DFT results

| crystal | system | theory | remark | quadrupole coupling C_Q of ¹⁷O [MHz] |
|---|---|---|---|---|
| amorphous Ga-Zn oxide (Ga:Zn = 5:1) | O atom (bonded to 3 Ga; 3.45 Å from the defect) at an O vacancy holding one H (charge -1; as H on metal; the missing O was bonded to 2 Ga and 1 Zn; nearest metals Ga at 1.4 Å, Ga at 1.8 Å, Zn at 2.8 Å, Ga at 3.2 Å and Ga at 3.3 Å) | LAK on r2SCAN geometries | such values missed their lab check; a learned potential made the glass; metals trap two of the electrons | 4.92 |
| amorphous In-Zn mixed oxide with a molar In-to-Zn ratio of 1:5 | O atom (bonded to 4 Zn; 2.57 Å from the defect) at an O vacancy holding one H (charge +1; as H on metal; the missing O was bonded to 2 In and 2 Zn; nearest metals Zn at 2.0 Å, Zn at 2.0 Å, In at 2.2 Å, In at 2.9 Å and Zn at 3.2 Å) | HSE06 on r2SCAN geometries | such values missed their lab check; a learned potential made the glass | 1.87 |